Computed values

3C-SiC, Cd_Si defect, +1 charge state with 3 unpaired e⁻ | r2SCAN | smallest eigenvalue of the on-site force-constant matrix of Cd 12.2 eV/Å² | intermediate principal value of the onsite force-constant tensor Φ_ii of the cadmium atom 12.6 eV/Å² | on-site IFC of Cd (stiffest axis) 12.6 eV/Å²
Be and Ti co-doped wurtzite GaN (4.17% and 4.17% of cation sites, respectively), fully relaxed, single Ga44Be2Ti2N48 SQS | PBEsol (remark: not checked against measurements) | a lattice parameter 3.173 Å | c lattice parameter 5.160 Å
alpha-quartz SiO2 in P3221, (Ge_Si + F_i) complex, charge 0, spin 1/2, about C1 symmetry, nucleus: O with 1 Si at 1.67 Å and 1 Ge at 1.97 Å, with the most spin | r2SCAN on HSE06 geometries (remark: HSE06, which gave the structure, may spread the hole too far; in a test radical the isotropic part was over 25% off the all-electron value) | isotropic hyperfine parameter a for ¹⁷O -91.2 MHz | anisotropic ¹⁷O hyperfine coupling constant b (A∥ = a + 2b) -112 MHz
alpha-Al2O3 in R-3c, N on O's site next to N on O's site, in its lowest form at each charge | DD-r2SCAN (remark: the supercell may bias an open shell's anisotropy; not checked against measurements) | lowest of the three principal elastic dipole components, charge +2, Fermi level pinned to the VBM (positive = lattice dilation) 5.3 eV | intermediate principal double-force moment of the defect (elastic dipole, positive = expansive), charge +2, Fermi level at the top of the valence band 11.2 eV | most positive principal value of the elastic dipole tensor for charge state +2, Fermi level pinned at the VBM (positive for an expansive defect) 24.5 eV
*SiBr2N(CH3)2 → *N(CH3)2 + *SiBr2 on the Si-terminated (112) facet of tetragonal-phase WSi2 | RPBE//rev-vdW-DF2 (remark: not checked against measurements) | ΔE of reaction with adsorbates at infinite separation -0.30 eV
low-density amorphous InGaZnO4 (4.75 g/cm³), O atom (bonded to 1 In and 2 Ga; 3.90 Å from the defect) at an O vacancy (charge +2; the missing O was bonded to 1 In and 1 Ga; nearest metals In at 2.4 Å, Ga at 2.5 Å, In at 3.0 Å, Ga at 3.3 Å and Zn at 3.3 Å) | HSE06 on r2SCAN geometries (remark: such values missed their lab check; a learned potential made the glass; includes a lasting rearrangement of the glass) | ¹⁷O NMR quadrupolar coupling parameter C_Q 5.66 MHz
Zn and Si co-doped wurtzite AlN (8.33% and 8.33% of cation sites, respectively), (0001) layer biaxially strained by -2%, one Al40Zn4Si4N48 quasirandom cell, no configurational averaging | r2SCAN+rVV10 | mean Al charge state from Bader partitioning, positive for electron loss 2.50 e | mean Zn charge state from Bader partitioning, positive for electron loss 1.10 e | mean Si charge state from Bader partitioning, positive for electron loss 3.16 e | mean N charge state from Bader partitioning, positive for electron loss -2.44 e
bare (100) face of TiN, reaction Ru(chd)(CO)3 → C9H7O3Ru* + H* (by C-H scission, on the surface's metal atoms; Ru(chd)(CO)3 = tricarbonyl(1,3-cyclohexadiene)ruthenium) at a full inhibitor layer of pyridine (bound by pyridine → C5H4N* + ½ H2; 4.5 per nm²), supercell area of 1.78 nm² | optB88-vdW//r2SCAN+rVV10 (remark: not checked against measurements; from a constrained structure, not a true saddle; its electronic state is in doubt) | reaction barrier from the adsorbed state 3.65 eV
gaseous Ir(acac)(CO)2⁻, doublet, anion of: (acetylacetonato)dicarbonyliridium | ωB97X-D3(BJ) | Ir Hirshfeld charge 0.12 e | Hirshfeld partial charge on the acetylacetonate (acac) group -0.87 e | net Hirshfeld charge of each carbonyl (CO) ligand -0.12 e | Hirshfeld N_α − N_β for the Ir atom 0.01 | Hirshfeld spin population on the acetylacetonato ligand 0.97 | spin population per CO ligand (Hirshfeld) 0.01
Si30B8O72 model of borosilicate glass with four B for every 15 Si, reaction B-O + NH3 → B-NH2 + H-O of one molecule with one B-O bond, in the product state for a representative 1.36 Å B–O bond, attacked B coordinated by 3 O, leaving O by 1 B and 1 Si at 125° to the bond | r2SCAN+rVV10 (remark: the glass is a bond-switching model) | q_Bader(attacked B) 2.37 e | partial charge (Bader) on the leaving O -1.45 e | Bader effective charge of the N atom originating from the molecule -1.62 e | transferred-H Bader charge 0.65 e
third transition state in the aqueous cleavage of the Si-O bond of SiF3-OSiH3 (a cluster model of SiO2) by acid hydrolysis with H3O⁺, 3 further explicit waters, etchant at 1 mol/L, associative path; at this point: H transfer | ωB97M-V/SMD//B3LYP-D4 | Wiberg bond index of the Si–O bond to the leaving group 0.46 | IAO charge on the central Si atom 2.04 e | IAO atomic charge on the departing O atom -0.89 e
HF2⁻-mediated Si–Ge bond scission in the SiGe model cluster Si(GeH3)(OH)2-GeH3 in water, no further explicit waters, etchant at 1 mol/L, associative path | DLPNO-CCSD(T)/CBS//B3LYP-D4 plus ωB97M-V/SMD solvation (remark: this method missed its lab check; with so few waters the separated reactants lie too high, so the etchant seems too reactive) | G(product complex) − G(separated reactants) at 25 °C -90.5 kJ/mol
bulk GaAs (F-43m) in which 1.56% of the gallium sites are occupied by zinc (impurity density 3.4×10²⁰ cm⁻³), neutral dopants arranged periodically, fixed undoped r2SCAN cell, without spin-orbit interaction | LAK on r2SCAN geometries (remark: not checked against measurements) | rms hole–impurity matrix element times supercell volume at momentum transfer 0.48 Å⁻¹, 0.20 eV from the band edge 45 eV Å³
O vacancy near the amorphous HfO2/amorphous In3GaZn2O8 interface, 0.0 Å into the amorphous HfO2 from interface 2, total charge 0, reaction: the O vacancy + H2 → 2 H on its cations | HSE06 (remark: one path at one site in one model; may include a change elsewhere in the stack; not checked against measurements) | barrier height for the reverse reaction 0.82 eV
I transfer from adsorbed Al(acac)I to the Al/Sc-terminated Al3Sc(111) surface to leave adsorbed Al(acac), acac: acetylacetonate | harmonic transition-state theory on RPBE//rev-vdW-DF2 | log10(k_1/s⁻¹), forward step, T = 200 °C 13.0 | log10(k_1/s⁻¹), forward step, T = 300 °C 13.1 | log10(k_1/s⁻¹), forward step, T = 400 °C 13.1 | log10 of the backward rate constant in site⁻¹ s⁻¹ at 300 °C and unit coverages 6.7
the gas-phase dissociative electron attachment e⁻ + In(dmae) → In + dmae⁻, dmae: 2-dimethylaminoethoxo | PBE0-D3(BJ)//ωB97X-D3(BJ) (remark: not checked against measurements) | thermochemical threshold at 0 K 2.02 eV
amorphous In-Zn-O with In:Zn = 1:1, O atom (bonded to 3 In at 2.02 to 2.27 Å), undefected host, quenched structure no. 2 | r2SCAN (remark: such values missed their lab check; a learned potential made the glass) | ¹⁷O NMR quadrupolar coupling parameter C_Q 6.07 MHz | η_Q 0.02
AlH(CH3)2/Al3Ta(110) (Al-terminated) | r2SCAN+rVV10//rev-vdW-DF2 (remark: the same calculation in rev-vdW-DF2 missed its lab check) | ΔE_ads (negative for stable adsorption) -1.96 eV | formation energy, ΔE_form, using solid Al, CH4 gas and H2 gas as references 0.00 eV
amorphous InGaZnO_x (In/Ga/Zn molar ratio 2/1/1), O atom (of a hydroxyl; neighbours Zn at 1.91 Å (which has 4 O), Zn at 2.00 Å (3 O); H at 0.979 Å; 0.98 Å from the defect) at interstitial H (charge -1; as a hydroxyl; nearest metals Zn at 2.5 Å, Zn at 2.6 Å, In at 2.6 Å, In at 2.8 Å and Ga at 2.8 Å) | r2SCAN (remark: such values missed their lab check; a learned potential made the glass; metals trap two of the electrons, and in HSE06 such forms are almost never as stable as charge +1; includes a lasting rearrangement of the glass) | ¹⁷O NMR quadrupolar coupling parameter C_Q -5.87 MHz | η_Q 0.68
amorphous Si3N4 with 4.3 NH2 and 4.3 NH per nm², reaction N-H* + Hf(NMe2)4 → N-Hf(NMe2)3* + HNMe2 (Hf(NMe2)4 = tetrakis(dimethylamido)hafnium) at a full inhibitor layer of benzotriazole (bound by benzotriazole + NH2* → C6H4N3* + NH3; 3.4 per nm²), 1.16 nm² cell, gas at 10 Pa | transition-state theory on ωB97M-V//r2SCAN+rVV10 (remark: not checked against measurements; from a constrained structure, not a true saddle; its edge-sharing tetrahedra may be unusually reactive; one patch of a glass that a learned potential made; the final products' energy is unknown; the slab has a lower form; with estimated vibrations) | lg(r_net / s⁻¹) per site, competing pathways excluded, T = 150 °C -42.2 | lg(r_net / s⁻¹) per site, competing pathways excluded, T = 250 °C -35.4 | lg(r_net / s⁻¹) per site, competing pathways excluded, T = 350 °C -30.8
RuAl in Pm-3m, F bound to the Ru vacancy | r2SCAN+rVV10 on rescaled r2SCAN geometries (remark: not checked against measurements) | log10 of the vacancy concentration per host atom required to trap 50% of the F at 100 °C -42.6 | log10 of the vacancy concentration per host atom required to trap 50% of the F at 400 °C -24.0 | log10 of the vacancy concentration per host atom required to trap 50% of the F at 800 °C -15.4
monoclinic HfO2 in P21/c, C on O's site next to F on O's site, in its lowest form at each charge | r2SCAN (remark: the pair may not be bound; the supercell may bias an open shell's anisotropy; not checked against measurements) | ∂E^f/∂ε_biax, (001) plane, tensile ε > 0, q = +4, E_F = VBM -61 meV/% | formation energy change per unit tensile strain under [100] uniaxial stress, q = +4, E_F at the valence band maximum 78 meV/%
gaseous OsBr3, name: osmium tribromide | ωB97M-V//ωB97X-D3(BJ) | Os 5d weight in the excess-electron MO of the relaxed anion 82 % | Os 6s weight in the excess-electron MO of the relaxed anion 17 % | r_rms of the extra electron's orbital in the relaxed anion 1.3 Å
tetragonal P42/nmc Hf0.5Zr0.5O2 with Gd and Nb substituting 12.5% and 12.5% of the cations, respectively, fully relaxed, single Hf12Zr12Gd4Nb4O64 SQS | r2SCAN+rVV10 (remark: not checked against measurements) | Hill bulk modulus, B_H 198 GPa | Hill average of the shear modulus, μ_H 59 GPa